Calculated properties

- GaN (gallium nitride), Fe-Li pair (Fe_{Ga}–Li_{Ga}), charge -2, spin 5/2, about Cs symmetry, nucleus: Ga with 4 N at 1.93 to 1.96 Å, 3.18 Å from the atom with the most spin, mean of 2 alike: HSE06 (remark: the isotropic part lacks core polarization) ⁶⁹Ga isotropic hyperfine coupling 6.49 MHz, ⁶⁹Ga anisotropic hyperfine parameter b (A∥ = a + 2b) 0.79 MHz